First-principles data

Crystal; Space group; expt.; Functional; Shear modulus [GPa]; E [GPa]
InAs; -; shear modulus 28 GPa, Young's modulus 76 GPa (polycrystal); r2SCAN+rVV10; 29; 74
MgGaTiN3; Cc; -; r2SCAN; 71; 186
K6Na2LiSb3Se6S6; Fmm2, no. 42; -; r2SCAN+rVV10; 9.4; 24.7
Ca3GeTe4; R-3m, no. 166; -; r2SCAN; 28; 69